Ta2C (space group #164), interstitial B diffusion, at the highest saddle for diffusion within the (001) plane, B next to 2 Ta by r2SCAN meta-GGA (remark: rough, from a coarse k-mesh) -> defect relaxation volume 10.7 Å³
cubic Y2O3, (O_{i} + Si_{Y}) complex, in its lowest form at each charge by HSE06 hybrid DFT (remark: not checked against measurements) -> Ω_rel for q = +1 with EF at the valence-band maximum -3.1 Å³, V_rel (q = +1, EF = CBM) 1.6 Å³, lower bound over defect orientations of the formation energy change per unit tensile biaxial strain in the (001) plane, charge +1, Fermi level at VBM 18 meV/%, maximum dE_f/dε over defect orientations for biaxial tensile strain in the (001) plane, q = +1, EF at the VBM 40 meV/%, rate of change of the formation energy with uniaxial-stress tensile strain along [110], q = +1, Fermi energy at the valence band edge, lowest value over orientations -33 meV/%, formation energy change per unit tensile strain under [110] uniaxial stress, highest value over orientations, q = +1, EF at the valence band maximum 57 meV/%
cubic BAs (space group #216), (Vac_{B} + Ge_{B}) complex, in the lowest form on its migration path by r2SCAN meta-GGA (remark: not checked against measurements) -> Ω_rel for q = -2 with EF at the valence-band maximum 13.7 Å³, V_rel (q = -2, EF = CBM) 16.0 Å³
α-Al2O3 (space group #167), (La_{Al} + Ga_{Al}) complex, in its lowest form at each charge by r2SCAN meta-GGA (remark: not checked against measurements) -> Ω_rel for q = -2 with EF at the valence-band maximum 32.3 Å³, V_rel (q = -2, EF = CBM) 16.4 Å³, rate of change of the formation energy with equibiaxial tensile strain in (001), charge -2, Fermi level at the top of the valence band -1251 meV/%, rate of change of the formation energy with uniaxial-stress tensile strain along [100], q = -2, Fermi energy at the valence band edge, lowest value over orientations -503 meV/%, formation energy change per unit tensile strain under [100] uniaxial stress, highest value over orientations, q = -2, EF at the valence band maximum -373 meV/%
rhombohedral LaAlO3, Ti_{Al}, in its lowest form at each charge by r2SCAN meta-GGA (remark: rough, as the host's stress is far from linear; not checked against measurements) -> V_rel (q = 0) 8.6 Å³
Ta (space group #136), H at a vacancy trap site, the lowest of the inequivalent Ta sites, H next to 4 Ta by r2SCAN meta-GGA (remark: rough, from a coarse k-mesh) -> defect relaxation volume -8.3 Å³
diamond (C), Pd_{C}, in its lowest form at each charge by HSE06 hybrid DFT -> Ω_rel for q = +1 with EF at the valence-band maximum 12.0 Å³, V_rel (q = +1, EF = CBM) 12.8 Å³, rate of change of the formation energy with equibiaxial tensile strain in (001), charge +1, Fermi level at the top of the valence band -618 meV/%, rate of change of the formation energy with uniaxial-stress tensile strain along [110], q = +1, Fermi energy at the valence band edge, lowest value over orientations -356 meV/%, formation energy change per unit tensile strain under [110] uniaxial stress, highest value over orientations, q = +1, EF at the valence band maximum -256 meV/%
baddeleyite-type HfO2, (Li_{i} + Sc_{Hf}) complex, in its lowest form at each charge by HSE06 hybrid DFT (remark: not checked against measurements) -> Ω_rel for q = +1 with EF at the valence-band maximum 2.0 Å³, V_rel (q = +1, EF = CBM) 2.0 Å³
sphalerite (ZnS), Be_{i}, in the lowest form on its migration path by DFT (PBEsol) (remark: not checked against measurements) -> Ω_rel for q = +2 with EF at the valence-band maximum 17.2 Å³, V_rel (q = +2, EF = CBM) 34.6 Å³
cubic Sc2O3 (space group #206), Al_{i}, in the lowest form on its migration path by r2SCAN meta-GGA (remark: a rival form or path lies close; not checked against measurements) -> Ω_rel for q = +3 with EF at the valence-band maximum 16.2 Å³, V_rel (q = +3, EF = CBM) 20.2 Å³
Ta2N (space group P-31m), interstitial S, most stable site, S takes a site of N and pushes that atom out, S next to 6 Ta and 1 N, host N displaced off the lattice sites by r2SCAN meta-GGA (remark: rough, from a coarse k-mesh) -> defect relaxation volume 14.1 Å³
AlN, (Vac_{Al} + Be_{Al}) complex, in its lowest form at each charge by DD-r2SCAN (remark: the spin is unsure; the pair may not be bound; not checked against measurements) -> Ω_rel for q = -2 with EF at the valence-band maximum 1.3 Å³, V_rel (q = -2, EF = CBM) -12.8 Å³, rate of change of the formation energy with equibiaxial tensile strain in (001), charge -2, Fermi level at the top of the valence band -244 meV/%, rate of change of the formation energy with uniaxial-stress tensile strain along [100], q = -2, Fermi energy at the valence band edge, lowest value over orientations -105 meV/%, formation energy change per unit tensile strain under [100] uniaxial stress, highest value over orientations, q = -2, EF at the valence band maximum -78 meV/%